Task: estimate the transition-state theory on RPBE with PBEsol's prefactor result for one adsorbed magnesium atom at a step with a triangular microfacet (B type) on the (111) surface of platinum (remark: the same calculation in r2SCAN+rVV10 missed its lab check on barriers).
Answer: rate constant k(25 °C) per path for terrace hops 2.5e+10 s⁻¹ and rate constant k(100 °C) per path for terrace hops 6.6e+10 s⁻¹

Q: What does HSE06-D3//r²SCAN+rVV10 give for GeH4 adsorbed on Si(111), with one Cl on each top Si atom (coverage 0.87 per nm², intact) (remark: not checked against measurements)?
A: The adsorption energy E$_{ads}$ (negative = exothermic) is -0.19 eV.

Task: estimate the r²SCAN-D4//ωB97X-D3(BJ) result for the gas-phase ligand-exchange reaction GaH(CH$_{3}$)$_{2}$ + SiH$_{4}$ → GaH$_{2}$(CH$_{3}$) + SiH$_{3}$CH$_{3}$ (remark: not checked against measurements).
Answer: reaction enthalpy ΔH$_{r}$ (298 K) -8.3 kJ mol⁻¹

Q: What does r2SCAN meta-GGA give for an O atom (bonded to 4 In; 2.74 Å from the defect) at interstitial H (charge +1; as a hydroxyl; nearest metals In at 2.5 Å, In at 2.5 Å, In at 2.6 Å, In at 2.7 Å and In at 3.5 Å) in non-crystalline In-Zn oxide of metal composition In:Zn = 1:2 (remark: such values missed their lab check; a learned potential made the glass; includes a lasting rearrangement of the glass)?
A: The C_Q (e²qQ/h) of ¹⁷O is -1.83 MHz and the asymmetry parameter of the nuclear quadrupole interaction is 0.73.

Task: estimate the optB88-vdW//rev-vdW-DF2 result for the H-abstraction step of adsorbed Mo((CH$_{3}$)$_{3}$CN)2(N(CH$_{3}$)$_{2}$)2 on Mo(321) at an B areal density of 16.2 nm⁻², yielding Mo(CH$_{3}$C(CH$_{2}$)(CH$_{3}$)N)((CH$_{3}$)$_{3}$CN)(N(CH$_{3}$)$_{2}$)2* and H* (lateral cell area: 1.67 nm²) (remark: the same calculation in rev-vdW-DF2 missed its lab check on clean surfaces' barriers; the barrier may be far too high, as the path may not begin at the reactant's lowest pose).
Answer: transition-state energy relative to the gas-phase reactant -2.89 eV

Task: estimate the r2SCAN meta-GGA result for NiGe [Pnma] (MnP-type structure, axes b < a < c, in tension along [010], other stresses relaxed).
Answer: length of the most stretched Ni–Ni bond at 0% tensile strain 2.817 angstrom, length of the most stretched Ni–Ni bond at 1% tensile strain 2.827 angstrom, length of the most stretched Ni–Ni bond at 2.5% tensile strain 2.844 angstrom, length of the most stretched Ni–Ni bond at 5% tensile strain 2.875 angstrom, length of the most stretched Ni–Ni bond at 7.5% tensile strain 2.908 angstrom and length of the most stretched Ni–Ni bond at 8.8% tensile strain 2.928 angstrom

Task: estimate the DD-r²SCAN result for F on O's site next to interstitial H in alpha-Al2O3 [R-3c] (net spin 0 μB at charge +2 and 1 μB at charge +1, in a metastable form at charge +2) (remark: one charge is never the lowest (negative U); the pair isn't bound at some charges).
Answer: E(+2/+1) - E$_{VBM}$ 6.74 eV and E$_{CBM}$ - E(+2/+1) 3.41 eV

Task: estimate the HSE06 on r²SCAN+rVV10 geometries result for antipolar o-Hf$_{0.5}$Zr$_{0.5}$O$_{2}$ (Pbca) with 12.5% Ga cation substitution compensated by 3.12% vacancies on the O sublattice (on a (111) polar-phase template at -2% epitaxial strain, in its own energetically favored orientation, one Hf$_{14}$Zr$_{14}$Ga$_{4}$O$_{62}$ quasirandom configuration) (remark: not checked against measurements).
Answer: computed energy gap (counting any defect levels) 5.5 eV

Q: What does PBEsol on HSE06 geometries give for the (Al$_\text{Y}$–Si$_\text{Y}$) defect complex in cubic yttrium oxide (charge 0, spin 1/2, on the Y site with 6 O at a mean 2.28 Å and the Y site with 6 O at a mean 2.28 Å, about C1 symmetry, nucleus: Al with 5 O at 1.84 to 2.08 Å, part of the defect, 5.55 Å from the atom with the most spin) (remark: this charge is never the stable one; the sign means little, as η is near 1)?
A: The e²qQ/h of ²⁷Al is -8.56 MHz.

Q: What does HSE06 on r²SCAN geometries give for In$_{2}$O$_{3}$:P (Ia-3, 6.25% of In sites, [P] = 1.9×10²¹ cm⁻³) (dopants: neutral and periodic, site neighbors: 6 O, lattice: undoped r2SCAN, site symmetry: 2, SOC: off) (remark: not checked against measurements; the host is distorted throughout the cell; its carriers just fill a band of the ordered array, and might be free in a random alloy)?
A: The computed mean energy of the in-gap dopant band (VBM = 0) is 0.25 eV, the computed lowest energy of the dopant-induced band in the gap, referenced to the top of the valence band is 0.09 eV, the computed upper edge of the in-gap impurity band relative to the VBM is 0.47 eV, the occupied fraction of the impurity-derived gap states is 100 %, the P contribution to the impurity band in the band gap is 0.0 % and the weight of the in-gap impurity band on the neighbors of P is 41 %.

Q: What does DFT (PBEsol) give for the band of the Si-O stretch of OH bonded to Si (mixed with the motion of the slab's own bonds; the lower in wavenumber of 2 such; one mode per cell) at the reacting site after the step O-SiMe3* + ZrCl4 → O-ZrCl3* + SiMe3Cl (earlier: SiMe3(NMe2) binds at O-H and loses NMe2 as HNMe2) on α-cristobalite SiO2(101) with 4.9 single silanols per nm² (1.6 nm² cell) (remark: the product may have lower forms)?
A: The d$_{avg}$ of the bonds involved in the stretching mode is 1.642 angstrom.

Task: estimate the r²SCAN on HSE06 geometries result for La on Hf's site next to interstitial H in HfO2 [Pca21] (charge +1, spin 1/2, about C1 symmetry, nucleus: La with 8 O at 2.25 to 2.91 Å and 1 H at 2.87 Å, part of the defect, 2.3 Å from the atom with the most spin) (remark: a lower, rearranged state exists; the electron may be partly the host's own).
Answer: Voronoi spin population of the atom 0.035 electrons

Task: estimate the optB88-vdW//rev-vdW-DF2 result for the reaction Ru(CO)$_{5}$* → Ru(CO)$_{4}$* + CO* on Al-terminated RuAl(100) precovered with 6.2 CH$_{3}$ per nm² (lateral cell area: 1.61 nm²) (remark: the same calculation in rev-vdW-DF2 missed its lab check on clean surfaces' barriers).
Answer: E$_{a}$ from the adsorbed reactant 1.04 eV, transition-state energy relative to the gas-phase reactant 0.20 eV and E$_{TS}$(covered) − E$_{TS}$(clean), both relative to the gas phase 2.23 eV

Task: estimate the HSE06 hybrid DFT result for the (Ag$_\text{Zn}$–Mg$_\text{Zn}$) defect complex in wurtzite zinc oxide [P6$_{3}$mc, #186] (charge +1, spin 1, about C1 symmetry, nucleus: Zn with 4 O at 1.95 to 2.03 Å, 3.31 Å from the atom with the most spin) (remark: the isotropic part lacks core polarization).
Answer: smallest-magnitude principal value of the ⁶⁷Zn hyperfine tensor -4.48 MHz, intermediate-magnitude principal value of the ⁶⁷Zn hyperfine tensor -4.95 MHz and largest-magnitude principal value of the ⁶⁷Zn hyperfine tensor -6.16 MHz

Q: What does PBEsol on r²SCAN geometries give for vacancy-mediated Sc diffusion in titanium (Ti) [P6$_{3}$/mmc, #194] (substitutional on the Ti site, paired with V_Ti) (remark: the same calculation in r2SCAN missed its lab check on differences between solutes; a structure wasn't relaxed in its final electronic state)?
A: The diffusion activation energy at the equilibrium vacancy concentration is 2.63 eV and the activation energy for diffusion with a frozen-in vacancy concentration is 0.41 eV.

Task: estimate the PBEsol ΔSCF on r²SCAN+rVV10 geometries result for an O atom (in C12H9Co2O6; bonded to C, and to Ru of the surface; O-C 1.28 Å, O-surface Ru 2.11 Å) of reacted dicobalt hexacarbonyl tert-butylacetylene (split into C12H9Co2O6 (on O and Ru) and H (on Ru)) on Ru(0001) slab with an ordered (2×2) overlayer of O adatoms in threefold hcp positions (¼ monolayer) (adsorbate coverage of 0.57 per nm²) (remark: its lab check passed, but had no case like this; other products may be lower).
Answer: O 1s BE (vs. E$_{F}$, one-point calibration to experiment) 530.72 eV

Q: What does r2SCAN meta-GGA give for the (Sn$_\text{Ga}$–F$_\text{i}$) defect complex in alpha-gallium nitride (charge 0, Cs symmetry, local vibrational mode: the highest of 6, mostly of atoms other than the defect's F)?
A: The mode frequency (harmonic) is 814 cm^-1.

Q: What does TASK on r²SCAN+rVV10 geometries give for a ferroelectric Pca2_1 HfO$_{2}$(001) film sandwiched between W(110) electrodes under short-circuit conditions (8 cation planes thick, bcc W strained to fit the film, abrupt single-domain model, polarization counted from cubic fluorite, with 1/2 O added and 1/2 H added for each outermost cation at its top interface, polarized toward the top interface) (remark: the same calculation in HSE06 missed its lab check)?
A: The electron barrier height for polarization directed away from the interface is 2.27 eV, the φ$_{Bn}$ at the interface where P points from the film into the electrode is 2.56 eV, the hole barrier Φ$_{h}$ at the interface with negative bound polarization charge is 3.57 eV and the p-type Schottky barrier with polarisation pointing towards the interface is 3.28 eV.

Task: estimate the r²SCAN+rVV10 on rescaled rev-vdW-DF2 geometries result for Sb in place of one Si atom 2.1 Å below the Sc-terminated ScSi(010) surface (axes c < a < b) (remark: the same calculation in rev-vdW-DF2 missed its lab check on pure metals; reference state: run without spin, though it may be magnetic).
Answer: solute segregation energy (zero at the corresponding site 5.4 Å deep, negative where this site is more stable) -0.03 eV

Q: What does optB88-vdW//rev-vdW-DF2 give for the SiH$_{3}$CH$_{3}$* → SiH$_{2}$CH$_{3}$* + H* step on Si-terminated CoSi$_{2}$(111) at a 1,4-diisopropyl-1,4-diazabutadiene (iPr-dad) precoverage of 0.7 nm⁻² (1.49 nm² cell, iPr-dad: 1,4-diisopropyl-1,4-diazabutadiene) (remark: the same calculation in rev-vdW-DF2 missed its lab check on clean surfaces' barriers; any barrier to entering the layer is left out; DFT didn't follow the whole path; an earlier saddle may be higher)?
A: The transition-state energy relative to the gas-phase reactant is -0.23 eV.

Q: What does HSE06 hybrid DFT give for interstitial chlorine near the interface between amorphous Al$_{2}$O$_{3}$ and the underlying amorphous InGa$_{3}$Zn$_{2}$O$_{8}$ (1.3 Å into the amorphous InGa3Zn2O8 from interface 2, bonded to 1 Ga + 1 In + 1 Zn at charge +1, bonded to 1 Ga + 1 Zn at charge -1, Fermi level at the VBM of amorphous InGa3Zn2O8, against Cl2 molecules) (remark: one site in one model; includes a wider rearrangement of the stack; the defect moves or rebonds away from this site; not checked against measurements)?
A: The defect formation energy in charge state 0 is 1.46 eV and the defect formation energy in charge state -1 is 2.62 eV.

Q: What does r²SCAN + T-matrix give for Sb on Ge's site in rutile GeO2 [P42/mnm] (charge +1) (remark: not checked against measurements; the defect's scattering is probably a little low; a charged defect's resonance can depend on the cell's size)?
A: The lowest resonance frequency of phonon scattering from scattering phase shifts, sharp and broad resonances alike is 4.9 THz.

Task: estimate the r²SCAN+rVV10 result for the band of the Ge-H stretch of GeH bonded to three Ge (one mode per cell) at the reacting site after the step PH3(g) → PH2* + H* (at the two atoms of one dimer (bare Ge and bare Ge)) on bare germanium (001) surface with a 2×1 reconstruction (A$_{cell}$ = 2.6 nm²) (remark: not checked against measurements; the product may have lower forms).
Answer: IR intensity per cell with the field normal to the surface 21 km/mol

Task: estimate the PW6B95-D3(BJ)//ωB97X-D3(BJ) result for the gas-phase addition of SiH$_{2}$Cl$_{2}$ to MoOCl$_{3}$ to form Mo(SiH$_{2}$ClO)Cl$_{4}$ (remark: not checked against measurements).
Answer: reaction enthalpy ΔH$_{r}$ (298 K) -27.6 kJ mol⁻¹